Computed values

Task: estimate the MS2 result for V_Hf^{0} (site 1 of 2) in HfC in P6_3mc (supercell of 32 atoms, under carbon-rich conditions) (remark: doubtful: it includes the strain energy of another functional's geometry).
Answer: defect formation energy 7.84 eV